Computed values

We ran hybrid DFT (HSE06) on In-Gd co-doped wurtzite AlN with 8.33% In and 8.33% Gd on the cation sites (stress-free, Al<sub>40</sub>In<sub>4</sub>Gd<sub>4</sub>N<sub>48</sub> SQS supercell, one configuration) (remark: the same calculation in r2SCAN+rVV10 missed its lab check) and found that its in-plane optical dielectric constant (perpendicular to c) is 4.59 and its ε<sub>∞</sub> parallel to c is 4.73.
When wurtzite AlN with Mg on 25% of the cation sites and Hf on 25% of the cation sites, with the dopants filling whole columns along c (stress-free, Al24Mg12Hf12N48 cell) is calculated with DFT (r2SCAN) (remark: the same calculation in r2SCAN+rVV10 missed its lab check), the in-plane optical dielectric constant (perpendicular to c) is 4.89 and the ε<sub>∞</sub> parallel to c is 5.22.
We ran DFT (r2SCAN) on Be-Hf co-doped wurtzite GaN with 4.17% Be and 4.17% Hf on the cation sites (stress-free, Ga<sub>44</sub>Be<sub>2</sub>Hf<sub>2</sub>N<sub>48</sub> SQS supercell, one configuration) (remark: the same calculation in r2SCAN+rVV10 missed its lab check) and found that its in-plane optical dielectric constant (perpendicular to c) is 5.43 and its ε<sub>∞</sub> parallel to c is 5.60.
We ran DFT (r2SCAN) on wurtzite GaN doped with 16.7% Fe on the cation sites (stress-free, Ga<sub>40</sub>Fe<sub>8</sub>N<sub>48</sub> SQS supercell, one configuration) (remark: the same calculation in r2SCAN+rVV10 missed its lab check; an electronic state is unsure) and found that its in-plane optical dielectric constant (perpendicular to c) is 6.07 and its ε<sub>∞</sub> parallel to c is 6.29.
When wurtzite Zn<sub>0.67</sub>Mg<sub>0.33</sub>O doped with 16.7% Sr on the cation sites (stress-free, Zn<sub>24</sub>Mg<sub>16</sub>Sr<sub>8</sub>O<sub>48</sub> SQS supercell, one configuration) is calculated with hybrid DFT (HSE06) (remark: the same calculation in r2SCAN+rVV10 missed its lab check), the in-plane optical dielectric constant (perpendicular to c) is 3.30 and the ε<sub>∞</sub> parallel to c is 3.33.
When Na-B co-doped wurtzite ZnO with 8.33% Na and 8.33% B on the cation sites (stress-free, Zn<sub>40</sub>Na<sub>4</sub>B<sub>4</sub>O<sub>48</sub> SQS supercell, one configuration) is calculated with r2SCAN+rVV10 (remark: this method missed its lab check), the in-plane optical dielectric constant (perpendicular to c) is 4.00 and the ε<sub>∞</sub> parallel to c is 4.07.
When Li-Ta co-doped wurtzite GaN with 4.17% Li and 4.17% Ta on the cation sites (stress-free, Ga<sub>44</sub>Li<sub>2</sub>Ta<sub>2</sub>N<sub>48</sub> SQS supercell, one configuration) is calculated with DFT (PBEsol) (remark: the same calculation in r2SCAN+rVV10 missed its lab check), the in-plane optical dielectric constant (perpendicular to c) is 5.99 and the ε<sub>∞</sub> parallel to c is 6.23.